Task: estimate the vdW-DF result for SNF (P-42$_{1}$c, #114).
Answer: volume 15 Å³ per atom

Task: estimate the r2SCAN+SOC result for MgTi$_{2}$C (R3m, #160).
Answer: volume 15 Å³ per atom

Task: estimate the r2SCAN+SOC result for LaAgSeS (P3m1, #156).
Answer: volume 27 Å³ per atom

Task: estimate the r2SCAN result for AgAu$_{2}$TeSe$_{3}$Br (Cm, #8).
Answer: volume 28 Å³ per atom

Q: What does r2SCAN give for In$_{2}$Al$_{3}$GaAs$_{4}$Sb$_{2}$ (Cm, #8)?
A: The volume is 27 Å³ per atom.

Q: What does PET-OMat-S (machine-learned potential) give for Ti$_{2}$TaZn (P4/mmm, #123)?
A: The volume is 17 Å³ per atom.

Task: estimate the r2SCAN result for KVBr$_{6}$ (F-43m, #216).
Answer: volume 34 Å³ per atom

Task: estimate the LDA result for WRh2Cu (I4/mmm).
Answer: volume 13 Å³ per atom

Task: estimate the PBEsol+D3 result for ordered Sr$_{0.5}$Ba$_{0.5}$F$_{2}$ (R-3m, #166).
Answer: volume 17 Å³ per atom

Q: What does r2SCAN+rVV10 give for CoIr$_{3}$Sb$_{4}$Te$_{4}$ (R3, #146)?
A: The volume is 22 Å³ per atom.

Task: estimate the PBEsol result for Nb3Ru (Fm-3m) (at 10 GPa).
Answer: volume 16 Å³ per atom

Q: What does r2SCAN-L give for AlBNP (Pmm2, #25) (-1% equibiaxial strain in (010))?
A: The volume is 11 Å³ per atom.